Computed values

r²SCAN run on V6FeIn (Pm-3) finished: absorption cross section per unit volume of a small sphere in water from 400 to 700 nm = 12 μm²/μm³, absorption cross section per unit volume of a small sphere in water from 700 to 1350 nm = 3.0 μm²/μm³
r²SCAN run on orthorhombic Al4AuPdCa2 (Amm2) finished: absorption cross section per unit volume of a small sphere in water from 400 to 700 nm = 17 μm²/μm³, absorption cross section per unit volume of a small sphere in water from 700 to 1350 nm = 7.2 μm²/μm³
r²SCAN run on monoclinic Cu2PdLa8 (C2/m) finished: absorption cross section per unit volume of a small sphere in water from 400 to 700 nm = 19 μm²/μm³, absorption cross section per unit volume of a small sphere in water from 700 to 1350 nm = 3.9 μm²/μm³
r2SCAN+rVV10 run on tetragonal Bi4InBa2 (I4/mmm) finished: absorption cross section per unit volume of a small sphere in water from 400 to 700 nm = 24 μm²/μm³, absorption cross section per unit volume of a small sphere in water from 700 to 1350 nm = 3.5 μm²/μm³
r²SCAN run on rhombohedral AuCoSe2 (R-3m) finished: absorption cross section per unit volume of a small sphere in water from 400 to 700 nm = 12 μm²/μm³, absorption cross section per unit volume of a small sphere in water from 700 to 1350 nm = 1.8 μm²/μm³
r²SCAN run on cubic InCuRhMg (F-43m) finished: absorption cross section per unit volume of a small sphere in water from 400 to 700 nm = 26 μm²/μm³, absorption cross section per unit volume of a small sphere in water from 700 to 1350 nm = 5.6 μm²/μm³
r²SCAN run on orthorhombic PtPd4Sc (Cmmm) finished: absorption cross section per unit volume of a small sphere in water from 400 to 700 nm = 12 μm²/μm³, absorption cross section per unit volume of a small sphere in water from 700 to 1350 nm = 4.4 μm²/μm³
r²SCAN run on ScHfNiSi2 (C2/m) finished: absorption cross section per unit volume of a small sphere in water from 400 to 700 nm = 15 μm²/μm³, absorption cross section per unit volume of a small sphere in water from 700 to 1350 nm = 5.9 μm²/μm³
r²SCAN run on Ba2Au2Zn15 (R-3m) finished: absorption cross section per unit volume of a small sphere in water from 400 to 700 nm = 12 μm²/μm³, absorption cross section per unit volume of a small sphere in water from 700 to 1350 nm = 3.1 μm²/μm³
r²SCAN run on orthorhombic ZnAg3Y2 (Pmm2) finished: absorption cross section per unit volume of a small sphere in water from 400 to 700 nm = 34 μm²/μm³, absorption cross section per unit volume of a small sphere in water from 700 to 1350 nm = 4.1 μm²/μm³
r²SCAN run on tetragonal Sn2AgY (P4/mmm) finished: absorption cross section per unit volume of a small sphere in water from 400 to 700 nm = 15 μm²/μm³, absorption cross section per unit volume of a small sphere in water from 700 to 1350 nm = 4.2 μm²/μm³
r2SCAN+rVV10 run on tetragonal Sn3SbTe4 (I4/mmm) finished: absorption cross section per unit volume of a small sphere in water from 400 to 700 nm = 8.8 μm²/μm³, absorption cross section per unit volume of a small sphere in water from 700 to 1350 nm = 2.4 μm²/μm³
r²SCAN run on tetragonal SnPd6Ta (P4/mmm) finished: absorption cross section per unit volume of a small sphere in water from 400 to 700 nm = 11 μm²/μm³, absorption cross section per unit volume of a small sphere in water from 700 to 1350 nm = 2.7 μm²/μm³
r²SCAN run on monoclinic PtPd2Sr2 (C2/c) finished: absorption cross section per unit volume of a small sphere in water from 400 to 700 nm = 18 μm²/μm³, absorption cross section per unit volume of a small sphere in water from 700 to 1350 nm = 6.6 μm²/μm³
r2SCAN+U run on tetragonal PtFeO4 (I41md) finished: absorption cross section per unit volume of a small sphere in water from 400 to 700 nm = 8.7 μm²/μm³, absorption cross section per unit volume of a small sphere in water from 700 to 1350 nm = 8.9 μm²/μm³
r2SCAN+rVV10 run on Hg2SeS (P-4m2) finished: absorption cross section per unit volume of a small sphere in water from 400 to 700 nm = 11 μm²/μm³, absorption cross section per unit volume of a small sphere in water from 700 to 1350 nm = 3.3 μm²/μm³